First-principles data

| formula | theory | calculated minimum vertical band gap [eV] | observed |
|---|---|---|---|
| chalcopyrite AlAgTe2 | AM05 | 1.127 | band gap = 2.27 eV |